Simulation summary

formula  space group  case  functional  remark  result
YAgSnPbS4  P2/m  -  PBEsol  doubtful  ε∞ (isotropic average) 12.55; mean long-wavelength refractive index 3.543
Y4AuAg3  P4/mmm  neutral Au interstitial, 32-atom cell, from the pure elements  r2SCAN  doubtful  defect formation energy 0.80 eV
tetragonal SrHfO₃  -  Sc_Sr, site fraction 1/6  BEEF-vdW  -  cell spin magnetic moment 1.001 μB; maximum site-projected spin moment 0.750 μB
Nb₂AlC MAX phase  -  -  MS0  -  density of states within about 0.4 eV of the Fermi energy 0.355 states/eV per atom
Cs₂K₂ZnSb₂  R3̄m  Te_Sb, site fraction 1/8  HSE06  -  computed largest energy gap near the Fermi level 1.082 eV; computed electronic gap between occupied and empty levels 0.000 eV
Lu₂ZrO₅  Cmcm  (110) slab, 7.6 Å thin film  PET-OMat-S (machine-learned potential)  -  surface formation energy 0.81 J m⁻²
B₅N₃P₂  R3m  P_N× (site 1 of 3), simulation box of 40 atoms  HSE12  -  computed largest energy gap near the Fermi level 1.056 eV; computed electronic gap between occupied and empty levels 1.056 eV
Mg₂TaPt₃  P4/mmm  Cd_Mg, site fraction 1/8  WC  -  density of states within about 0.4 eV of the Fermi energy 0.429 states/eV per atom
β-Ba₂TiO₄  -  Bi_Ba (8-fold site), site fraction 1/8  SOGGA  -  cell spin magnetic moment 0.999 μB; maximum site-projected spin moment 0.372 μB
YScPd₂  P4/mmm  (110) slab, 4.7 Å thin film  LDA  doubtful: it includes the strain energy of another functional's geometry  surface formation energy 1.21 J m⁻²
GaAl5P3Sb3  Pmm2  -  PET-MAD-S 1.6 (machine-learned potential)  -  K0 63 GPa
Mn4SnSb3  P-6m2  neutral Sb-on-Mn antisite (next to 2 Mn, 3 Sb and 3 Sn), 32-atom cell, from the pure elements  r2SCAN  doubtful  defect formation energy 1.61 eV
Na₁₆Ba₆N  Im3̄m  Hᵢ×, simulation box of 46 atoms  r2SCAN+D4  -  density of states within about 0.4 eV of the Fermi energy 0.695 states/eV per atom
TaMo  I4/mmm  (110) slab, 11.2 Å thin film  r2SCAN+SOC  -  E_vac − EF 4.00 eV
Hf₃Zr₂S₈Te₂  Cm  2D form, 1L  HSE12  -  ionization potential (IP) 5.62 eV
Au₂Bi₃  P6₃/mmc  (0001) slab, 13.3 Å thin film  PBEsol  doubtful  density of states within about 0.2 eV of the Fermi energy 0.709 states/eV per atom
MgPd₃Cu₂  P3̄m1  (101̄0) slab, 14.7 Å thin film  PET-MAD-S 1.6 (machine-learned potential)  -  surface formation energy 1.71 J m⁻²
Hf₂TaNb₃N₆  P3m1  Zr_Hf (site 1 of 2), site fraction 1/8  PBEsol  -  ΔE_sub -0.07 eV
4H-SiC  -  Agᵢ×, simulation box of 72 atoms  r2SCAN  -  maximum atomic displacement in the host lattice 0.190 Å
Ti₂Nb₂CN₃  P4mm  C_N× (site 3 of 3), simulation box of 32 atoms  PBEsol  -  density of states within about 0.4 eV of the Fermi energy 0.411 states/eV per atom
YNiSn  P6̄2m  (101̄0) slab, 12.5 Å thin film  HSE06  doubtful: it includes the strain energy of another functional's geometry  surface formation energy 1.47 J m⁻²
UCuP₂  I4/mmm  As_P (4-fold site), doped with 12.5% arsenic  r2SCAN  -  density of states within about 0.4 eV of the Fermi energy 0.679 states/eV per atom; spin polarisation of the electronic states near the Fermi level 65.28 %; cell spin magnetic moment 8.122 μB; maximum site-projected spin moment 2.001 μB
TaMo3S6Se2  P-6m2  -  HSE06+D3(BJ)  -  density of states within about 0.4 eV of the Fermi energy 0.164 states/eV per atom
Sc₄SiPS₂  I4̄m2  (100) slab, 13.1 Å thin film  HISS  -  computed bandgap energy 0.00 eV